First-principles data

Q: What does r2SCAN ΔSCF on r2SCAN+rVV10 geometries give for an O atom (in C9H17HfN2O3; bonded to O and C; accepting an H bond from O) of the adsorbed product of the step O-Hf(C5H5)(NMe2)2* + O3 → O-Hf(C5H5)(NMe2)(NMeCH2-OOOH)* (earlier: HfCp(NMe2)3 binds at O-H and loses NMe2 as HNMe2) on α-cristobalite SiO2 (101) with silanol number α_OH = 4.9 nm⁻² (single silanols) (coverage 0.61 per nm²) (remark: its lab check passed, but had no case like this; the product may have lower forms)?
A: The initial-state contribution to the substrate-referenced oxygen 1s binding-energy shift is 1.97 eV.

Task: estimate the r2SCAN ΔSCF on r2SCAN+rVV10 geometries result for an O atom (in CH3O3S; bonded to S, and to La of the surface; accepting an H bond from O) of the adsorbed product of the step OH* + MeSO3H → O3SMe* + H2O on hexagonal La2O3(0001) hydroxylated to 10.0 OH groups/nm² (coverage 0.83 per nm²) (remark: its lab check passed, but had no case like this; one of several forms of this termination; the surface is metastable, as it has a lower form; the substrate's O line converged slowly; the product may have lower forms).
Answer: initial-state contribution to the substrate-referenced oxygen 1s binding-energy shift 2.43 eV

Task: estimate the PBEsol ΔSCF on HSE06 geometries result for an O atom (bonded to 2 Si at 1.61 to 1.65 Å with an angle of 135°; 3.3 Å from the defect's centre; 0.5 Å into the amorphous SiO2 from the interface) at a Si dangling bond (backed by three Si, a centre of the Pb family) (charge 0; spin moment 1 μB; 1.0 Å into the Si from the interface) in a stack of SiO2 film on the Si(110) substrate (remark: atoms' shifts narrowly missed their lab check; one small model of the interface).
Answer: initial-state part of ΔE_B(O 1s) w.r.t. the mean E_B of interior sites in amorphous SiO2 with the defect absent 0.03 eV and final-state contribution to the O 1s core-level shift relative to the mean line inside defect-free amorphous SiO2 -1.06 eV

Q: What does r2SCAN ΔSCF on r2SCAN+rVV10 geometries give for an O atom (bonded to C, and to Si of the surface; O-C 1.20 Å, O-surface Si 1.95 Å) of intact adsorbed Cr(CO)6 on bare Si(100), with buckled dimers (p(2×2)) (coverage 0.85 per nm²) (remark: not checked against measurements)?
A: The initial-state O 1s chemical shift referenced to C-bonded O in the free Cr(CO)6 molecule is 0.84 eV.

Task: estimate the r2SCAN ΔSCF on r2SCAN+rVV10 geometries result for an O atom (in Cl4MoO; bonded to Mo) of reacted MoOCl4 (split into Cl3MoO (on O) and Cl (on Hf)) on amorphous HfO2 with a surface OH density of 6.7 nm⁻² (coverage 0.84 per nm²) (remark: not checked against measurements; one small patch, and a learned potential made the glass; other products may be lower).
Answer: initial-state O 1s chemical shift referenced to Mo-bonded O in the free MoOCl4 molecule -1.92 eV